Compound & Symmetry & Case & Functional & Remark & Migration energy E$_m$ within the (001) plane excluding ZPE [eV] & (001) in-plane migration barrier with zero-point correction [eV] \\
\hline
Ni2Al3 & P-3m1 & B migration by the interstitial mechanism, at rest B takes a site of Ni and pushes that atom out & r²SCAN & not checked against measurements; the lowest interstitial has a host atom off its site, which may take a high barrier to reach; in the undisturbed crystal it would dissolve less, bind to vacancies more strongly and perhaps move faster; reaching this path from the most stable site may cost more & 0.88 & 0.88 \\